First-principles data

With DFT-HSE06, we obtain for silicon-vacancy-assisted migration of silicon-site indium in diamond-cubic elemental silicon (neutral, unpaired electrons: 1) (remark: this method missed its lab check) an E_mig for diffusion in three dimensions of 2.54 eV.